Simulation summary

Within ωB97M-V/SMD//B3LYP-D4, the aqueous cleavage of the Si-B bond of Si(OH)3-BH3⁻ (a cluster model of boron-doped silicon) by water (3 further explicit waters, in pure water, an alternative to the lowest path found, direct path with no adduct) (remark: this method missed its lab check) is found to have a Gibbs energy barrier at 25 °C (largest rise from the reactants or any minimum reached first) of 146.0 kJ/mol.
the aqueous cleavage of the Si-Si bond of Si(OH)-Si at a corner of a ten-atom cage cut from silicon and capped with H, as on a (111) face (a cluster model of silicon) by water (in neat water with 3 additional explicit waters, associative route) was studied in ωB97M-V/SMD//B3LYP-D4 (remark: this method missed its lab check), where its Gibbs energy barrier at 25 °C (largest rise from the reactants or any minimum reached first) equals 102.5 kJ/mol and its log10 of the Eyring rate per bond in s⁻¹ (25 °C, in pure water) equals -5.2.
Within r²SCAN-D4/SMD//B3LYP-D4, H3O⁺-mediated Y–O bond hydrolysis in Y(OH)F(H2O)–OY(OH)2(H2O) (Y2O3 cluster model) in aqueous solution (hydrolysis in 1 M etchant with 3 extra explicit solvent waters) (remark: this method missed its lab check; the metal has fewer neighbors than in many solids, so may react far more easily than its film; the metal may hold too few waters; ωB97M-V's barriers on metals are below measured ones; forms with a further bridge, which can be much lower, were left out) is found to have a Gibbs energy barrier at 25 °C (largest rise from the reactants or any minimum reached first) of 38.7 kJ/mol and a log10 of the Eyring rate per bond in s⁻¹ (25 °C, 1 mol/L of etchant) of 6.0.
Within ωB97M-V/SMD//B3LYP-D4, the aqueous cleavage of the Si-O bond of Si(OH)-O at a corner of the prism Si6O9, on the edge between its two triangles, whose other corners bear H (a cluster model of SiO2) by HF2⁻ (plus 3 explicit H2O, etchant conc. 1 M, proceeding associatively on a path other than the lowest found) (remark: this method missed its lab check) is found to have a Gibbs energy barrier at 25 °C (largest rise from the reactants or any minimum reached first) of 53.0 kJ/mol.
the aqueous cleavage of the Si-N bond of Si(NHSiH3)(NH2)2-NHSiH3 (a cluster model of silicon nitride) by HF2⁻ (3 further explicit waters, etchant at 1 mol/L, associative path) was studied in LC-ωPBE-D3(BJ)/SMD//B3LYP-D4 (remark: this method missed its lab check; probably overstates the barrier, as another protonated group would leave first; ωB97M-V's Si-N barriers are far below those from measured etch rates), where its Gibbs energy barrier at 25 °C (largest rise from the reactants or any minimum reached first) equals 60.5 kJ/mol and its log10 of the Eyring rate per bond in s⁻¹ (25 °C, 1 mol/L of etchant) equals 2.2.
Within ωB97M-V/SMD//B3LYP-D4, the cleavage by aqueous OH⁻ of the Si–N bond in the hydrogen-rich nitride or polysilazane cluster model SiH2(NH2)-NHSiH3 (plus 3 explicit H2O, etchant conc. 1 M, proceeding associatively on a path other than the lowest found) (remark: this method missed its lab check; ωB97M-V's Si-N barriers are far below those from measured etch rates) is found to have a Gibbs energy barrier at 25 °C (largest rise from the reactants or any minimum reached first) of 49.7 kJ/mol.
Within r²SCAN-D4/SMD//B3LYP-D4, the Y-O bond-breaking step in wet etching of Y2O3 (modeled by the Y(OH)F(H2O)-OY(OH)2(H2O) cluster) by liquid water (+3 explicit H2O, pure H2O, hydrolysis) (remark: this method missed its lab check; the metal has fewer neighbors than in many solids, so may react far more easily than its film; the metal may hold too few waters; ωB97M-V's barriers on metals are below measured ones; forms with a further bridge, which can be much lower, were left out) is found to have a Gibbs energy barrier at 25 °C (largest rise from the reactants or any minimum reached first) of 38.4 kJ/mol and a log10 of the Eyring rate per bond in s⁻¹ (25 °C, in pure water) of 6.1.
Within PBE0-D3(BJ)/SMD//B3LYP-D4, OH⁻-induced Si–H bond rupture in Si(SiH3)2F-H (a molecular model of silicon) in aqueous media (3 added explicit waters, c(etchant) = 1 mol/L, along the associative path) (remark: this method missed its lab check) is found to have a Gibbs energy barrier at 25 °C (largest rise from the reactants or any minimum reached first) of 37.6 kJ/mol and a log10 of the Eyring rate per bond in s⁻¹ (25 °C, 1 mol/L of etchant) of 6.2.